Simulation summary

- a-In-Ga-O (cation ratio In:Ga = 1:2), In atom (bonded to 5 O; 3.59 Å from the defect) at an O vacancy (charge 0; the missing O was bonded to 3 In and 1 Ga; nearest metals Ga at 1.8 Å, In at 2.0 Å, In at 2.0 Å, In at 2.8 Å and In at 3.6 Å): HSE06 on r2SCAN geometries (remark: such values missed their lab check, which had only other elements; a learned potential made the glass) quadrupole coupling constant C_Q of ¹¹⁵In 201 MHz
- amorphous In-Zn oxide (In:Zn = 2:1), In atom (bonded to 6 O; 2.85 Å from the defect) at interstitial H (charge +1; as a hydroxyl; nearest metals Zn at 2.4 Å, In at 2.6 Å, Zn at 2.8 Å, In at 2.9 Å and In at 2.9 Å): HSE06 on r2SCAN geometries (remark: such values missed their lab check, which had only other elements; a learned potential made the glass) quadrupole coupling constant C_Q of ¹¹⁵In -291 MHz
- amorphous multicomponent oxide with In, Ga and Zn cations in a mole ratio of 2:3:1, In atom (bonded to 6 O; to 5 O without the defect; 3.83 Å from the defect) at an O vacancy (charge +2; the missing O was bonded to 1 In and 2 Ga; nearest metals In at 2.0 Å, Ga at 2.3 Å, Ga at 2.5 Å, Ga at 3.5 Å and Ga at 3.7 Å): r2SCAN (remark: such values missed their lab check, which had only other elements; a learned potential made the glass; includes a lasting rearrangement of the glass) quadrupole coupling constant C_Q of ¹¹⁵In -221 MHz, asymmetry parameter of the nuclear quadrupole interaction 0.75
- amorphous In-Zn oxide (In:Zn = 5:1), In atom (bonded to 6 O at 2.16 to 2.24 Å), defect-free, quenched sample 7: HSE06 on r2SCAN geometries (remark: such values missed their lab check, which had only other elements; a learned potential made the glass) quadrupole coupling constant C_Q of ¹¹⁵In -139 MHz
- amorphous multicomponent oxide with In, Ga and Zn cations in a mole ratio of 3:1:1, In atom (bonded to 5 O and 1 H; to 5 O without the defect; 2.40 Å from the defect) at an O vacancy holding one H (charge -1; as H on metal; the missing O was bonded to 4 In; nearest metals In at 2.1 Å, In at 2.1 Å, In at 2.5 Å, In at 2.6 Å and In at 2.8 Å): LAK on r2SCAN geometries (remark: such values missed their lab check, which had only other elements; a learned potential made the glass; it may ionize in a larger cell; metals trap two of the electrons, and in HSE06 such forms are almost never as stable as charge +1) quadrupole coupling constant C_Q of ¹¹⁵In -248 MHz
- am-In2O3, In atom (bonded to 4 O and 1 H; to 5 O without the defect; 2.39 Å from the defect) at an O vacancy holding two H (charge +2; as one H on metal and a hydroxyl; the missing O was bonded to 4 In; nearest metals In at 2.0 Å, In at 2.3 Å, In at 2.4 Å, In at 2.9 Å and In at 4.0 Å): r2SCAN (remark: such values missed their lab check, which had only other elements; a learned potential made the glass) quadrupole coupling constant C_Q of ¹¹⁵In -177 MHz, asymmetry parameter of the nuclear quadrupole interaction 0.32
- amorphous multicomponent oxide with In, Ga and Zn cations in a mole ratio of 10:1:1, In atom (bonded to 5 O; to 6 O without the defect; 2.40 Å from the defect) at an O vacancy (charge 0; the missing O was bonded to 4 In; nearest metals In at 1.5 Å, In at 1.9 Å, In at 2.4 Å, In at 2.6 Å and In at 3.7 Å): HSE06 on r2SCAN geometries (remark: such values missed their lab check, which had only other elements; a learned potential made the glass; includes a lasting rearrangement of the glass) quadrupole coupling constant C_Q of ¹¹⁵In 154 MHz
- a-In-Ga-O (cation ratio In:Ga = 2:1), In atom (bonded to 6 O at 2.11 to 2.46 Å), non-defective cell, melt-quench realization 4: HSE06 on r2SCAN geometries (remark: such values missed their lab check, which had only other elements; a learned potential made the glass) quadrupole coupling constant C_Q of ¹¹⁵In 268 MHz
- amorphous multicomponent oxide with In, Ga and Zn cations in a mole ratio of 4:1:1, In atom (bonded to 5 O; 2.48 Å from the defect) at interstitial H (charge -1; as a hydroxyl; nearest metals In at 2.5 Å, In at 2.5 Å, Zn at 2.5 Å, In at 2.8 Å and In at 3.0 Å): HSE06 on r2SCAN geometries (remark: such values missed their lab check, which had only other elements; a learned potential made the glass; metals trap two of the electrons, and in HSE06 such forms are almost never as stable as charge +1; includes a lasting rearrangement of the glass; the sign means little, as η is near 1) quadrupole coupling constant C_Q of ¹¹⁵In 220 MHz
- a-In-Ga-O (cation ratio In:Ga = 1:1), In atom (bonded to 5 O; 3.78 Å from the defect) at interstitial H (charge -1; as H on metal; nearest metals In at 1.8 Å, In at 2.0 Å, Ga at 3.1 Å, Ga at 3.5 Å and Ga at 3.7 Å): LAK on r2SCAN geometries (remark: such values missed their lab check, which had only other elements; a learned potential made the glass; usually not the lowest form at this charge) quadrupole coupling constant C_Q of ¹¹⁵In -132 MHz
- amorphous multicomponent oxide with In, Ga and Zn cations in a mole ratio of 3:2:1, In atom (bonded to 6 O; 3.97 Å from the defect) at an O vacancy holding one H (charge -1; as H on metal; the missing O was bonded to 1 In, 1 Ga and 1 Zn; nearest metals In at 1.9 Å, Ga at 2.0 Å, Zn at 2.4 Å, In at 2.5 Å and Ga at 3.0 Å): LAK on r2SCAN geometries (remark: such values missed their lab check, which had only other elements; a learned potential made the glass; it may ionize in a larger cell; metals trap two of the electrons, and in HSE06 such forms are almost never as stable as charge +1; includes a lasting rearrangement of the glass; the sign means little, as η is near 1) quadrupole coupling constant C_Q of ¹¹⁵In -209 MHz